Relaxed structures from a DFT study of these cases:
- solid Mo(C11H19N2)4 (C11H19N2 has SMILES CC(C)(C)c1cc(C(C)(C)C)[n-]n1); molecular crystal
- gaseous Mo(C11H19N2)4 (C11H19N2 has SMILES CC(C)(C)c1cc(C(C)(C)C)[n-]n1)

They can include metastable forms, forms that only their symmetry keeps from distorting, and reference structures, such as a clean host or a free molecule. Many lattices were held, and may come from another functional.

The crystal (Mo(C11H19N2)4, net moment 4 μB), relaxed in rev-vdW-DF2 with the lattice free:
{"group": "C2/c", "cell": {"a": 24.562, "b": 11.409, "c": 19.972, "beta": 125.94}, "sites": [["C", "8f", 0.0015, 0.0164, 0.1344], ["C", "8f", 0.0084, 0.3411, 0.6204], ["C", "8f", 0.0412, 0.4276, 0.9069], ["C", "8f", 0.0477, 0.1741, 0.4744], ["C", "8f", 0.0622, 0.3717, 0.7019], ["C", "8f", 0.063, 0.0846, 0.43], ["C", "8f", 0.0867, 0.1477, 0.3849], ["C", "8f", 0.0944, 0.4999, 0.5498], ["C", "8f", 0.1078, 0.445, 0.9901], ["C", "8f", 0.1165, 0.2308, 0.8186], ["C", "8f", 0.1167, 0.0019, 0.9934], ["C", "8f", 0.1269, 0.3066, 0.7629], ["C", "8f", 0.1337, 0.2013, 0.3208], ["C", "8f", 0.1372, 0.1175, 0.3749], ["C", "8f", 0.1434, 0.294, 0.2145], ["C", "8f", 0.1436, 0.3267, 0.0256], ["C", "8f", 0.1451, 0.2274, 0.7166], ["C", "8f", 0.1529, 0.4732, 0.4815], ["C", "8f", 0.1787, 0.2194, 0.2934], ["C", "8f", 0.1844, 0.3941, 0.8162], ["C", "8f", 0.1983, 0.1009, 0.2763], ["C", "8f", 0.2422, 0.2845, 0.3638], ["H", "8f", 0.006, 0.266, 0.5852], ["H", "8f", 0.0093, 0.0521, 0.836], ["H", "8f", 0.0117, 0.2409, 0.4311], ["H", "8f", 0.0221, 0.0263, 0.6041], ["H", "8f", 0.026, 0.1291, 0.5027], ["H", "8f", 0.04, 0.0752, 0.1832], ["H", "8f", 0.0636, 0.4419, 0.0592], ["H", "8f", 0.0676, 0.4161, 0.5254], ["H", "8f", 0.0783, 0.1626, 0.7823], ["H", "8f", 0.0939, 0.2193, 0.5239], ["H", "8f", 0.0992, 0.0461, 0.0267], ["H", "8f", 0.0993, 0.2478, 0.1621], ["H", "8f", 0.0995, 0.2852, 0.8486], ["H", "8f", 0.1066, 0.1597, 0.6802], ["H", "8f", 0.1129, 0.2651, 0.0328], ["H", "8f", 0.1261, 0.3784, 0.2224], ["H", "8f", 0.1268, 0.0702, 0.9629], ["H", "8f", 0.1305, 0.3856, 0.4595], ["H", "8f", 0.1424, 0.4835, 0.6106], ["H", "8f", 0.1504, 0.2793, 0.6743], ["H", "8f", 0.1537, 0.0551, 0.2244], ["H", "8f", 0.1555, 0.2855, 0.9858], ["H", "8f", 0.1619, 0.4909, 0.9375], ["H", "8f", 0.1641, 0.1871, 0.867], ["H", "8f", 0.1643, 0.0429, 0.5393], ["H", "8f", 0.1717, 0.4558, 0.8474], ["H", "8f", 0.1721, 0.0445, 0.4036], ["H", "8f", 0.1784, 0.3116, 0.1982], ["H", "8f", 0.1912, 0.3405, 0.0872], ["H", "8f", 0.1931, 0.1822, 0.7611], ["H", "8f", 0.1944, 0.446, 0.778], ["H", "8f", 0.202, 0.4635, 0.5419], ["H", "8f", 0.2228, 0.0425, 0.3305], ["H", "8f", 0.224, 0.1961, 0.6542], ["H", "8f", 0.228, 0.3679, 0.3773], ["H", "8f", 0.23, 0.2677, 0.5789], ["H", "8f", 0.2309, 0.3474, 0.8637], ["H", "8f", 0.2336, 0.1149, 0.26], ["Mo", "4e", 0, 0.3859, 0.25], ["N", "8f", 0.0166, 0.4946, 0.3445], ["N", "8f", 0.0458, 0.4726, 0.7213], ["N", "8f", 0.0562, 0.2456, 0.3406], ["N", "8f", 0.0845, 0.2773, 0.3019]]}

A free molecule (44 C, 76 H, 1 Mo and 8 N atoms, net moment 2 μB), relaxed in rev-vdW-DF2:
129
pbc="F F F"
H -3.574 0.168 3.794
H 3.364 0.031 3.985
H 0.034 -3.569 -3.803
H 0.177 3.37 -3.976
H -3.771 2.98 3.779
H -2.602 3.81 4.841
H -2.96 2.087 5.095
H 0.456 2.017 3.524
H -0.506 1.501 4.928
H -0.105 3.23 4.716
H -0.699 3.389 1.625
H -1.17 4.572 2.88
H -2.408 3.851 1.813
H -4.54 -1.396 0.149
H -5.349 -1.2 1.724
H -5.267 -2.813 0.959
H -1.594 -3.374 1.529
H -2.278 -2.7 0.031
H -3.093 -4.063 0.85
H -2.753 -2.992 3.773
H -4.224 -3.73 3.084
H -4.307 -2.12 3.838
H -0.648 -1.835 3.592
H 0.237 -1.246 5.018
H -0.154 -2.985 4.874
H 3.557 -2.778 4.125
H 2.331 -3.555 5.163
H 2.677 -1.82 5.348
H 1.007 -4.418 3.169
H 2.301 -3.75 2.135
H 0.605 -3.3 1.831
H 1.514 3.45 1.438
H 2.277 2.701 0.016
H 3.048 4.105 0.808
H 4.528 1.408 0.323
H 5.25 1.294 1.947
H 5.211 2.865 1.098
H 4.056 3.888 3.114
H 4.096 2.319 3.952
H 2.549 3.185 3.759
H -1.829 0.46 -3.624
H -1.239 -0.499 -5.001
H -2.978 -0.1 -4.88
H -3.749 -2.408 -2.017
H -4.413 -1.169 -3.118
H -3.298 -0.698 -1.802
H -2.775 -3.767 -3.937
H -1.814 -2.953 -5.203
H -3.549 -2.597 -5.039
H 3.451 -1.59 -1.351
H 4.104 -3.089 -0.64
H 2.699 -2.276 0.108
H 1.405 -4.539 -0.082
H 2.863 -5.263 -0.818
H 1.293 -5.346 -1.666
H 3.188 -2.745 -3.615
H 2.322 -4.3 -3.727
H 3.89 -4.217 -2.89
H 2.022 -0.642 -3.492
H 1.508 0.245 -4.945
H 3.238 -0.145 -4.71
H 3.392 0.61 -1.654
H 3.856 2.307 -1.931
H 4.577 1.014 -2.93
H 2.097 2.687 -5.241
H 2.989 3.565 -3.968
H 3.82 2.341 -4.965
H -3.371 1.514 -1.615
H -4.059 3.046 -1.018
H -2.698 2.275 -0.154
H -1.392 4.527 -0.389
H -2.808 5.211 -1.239
H -1.193 5.252 -2.004
H -2.984 2.552 -3.917
H -2.111 4.101 -4.062
H -3.722 4.059 -3.308
C -2.865 0.18 2.971
C 2.7 -0.024 3.127
C -0.022 -2.861 -2.981
C 0.187 2.705 -3.118
C -1.973 1.221 2.642
C -2.654 -0.84 2.027
C 1.826 -1.082 2.804
C 2.542 0.946 2.122
C -1.079 -1.97 -2.705
C 0.948 -2.65 -1.984
C 1.227 1.831 -2.74
C -0.835 2.544 -2.165
N -1.298 0.846 1.538
N -1.704 -0.399 1.175
N 1.212 -0.765 1.647
N 1.639 0.461 1.244
N -0.764 -1.296 -1.582
N 0.461 -1.702 -1.155
N 0.85 1.215 -1.603
N -0.396 1.64 -1.264
C -2.822 2.862 4.326
C -0.377 2.303 4.184
C -1.474 3.648 2.361
C -4.716 -1.872 1.124
C -2.535 -3.126 1.011
C -3.68 -2.781 3.219
C 0.147 -2.086 4.31
C 2.58 -2.634 4.612
C 1.34 -3.521 2.621
C 2.481 3.177 0.986
C 4.65 1.933 1.281
C 3.504 2.947 3.267
C -2.08 -0.372 -4.3
C -3.518 -1.473 -2.552
C -2.629 -2.817 -4.474
C 3.177 -2.531 -0.849
C 1.932 -4.713 -1.031
C 2.95 -3.673 -3.074
C 2.31 0.155 -4.194
C 3.653 1.346 -2.43
C 2.871 2.589 -4.464
C -3.123 2.48 -1.148
C -1.867 4.651 -1.373
C -2.774 3.508 -3.413
C -1.673 2.508 3.372
C -3.38 -2.153 1.847
C 1.484 -2.33 3.581
C 3.278 2.249 1.915
C -2.326 -1.669 -3.502
C 2.25 -3.376 -1.737
C 2.514 1.491 -3.452
C -2.148 3.28 -2.026
Mo 0 0 0
